First-principles data

- hydroxylated monoclinic HfO2(-111) surface (2.3 terminal OH/nm², 2.3 bridging OH/nm²), surface Hf atom (bonded to 6 O, and to Cl of the adsorbate; 1.6 Å below the adsorbate-free surface's top heavy atom) beside the adsorbed product of the step O-H* + HfCp2Cl2 → O-Hf(C5H5)2Cl* + HCl, coverage 0.76 × 10¹⁴ cm⁻²: r2SCAN ΔSCF on r2SCAN+rVV10 geometries (remark: its lab check passed, but had no case like this; its calibration, in a metal, may not carry over; the product may have lower forms; less sure for a transition metal in a compound) Hf 4f7/2 core ionization energy (relative to the vacuum level of the surface with no adsorbate, calibrated using one experimental peak) 21.58 eV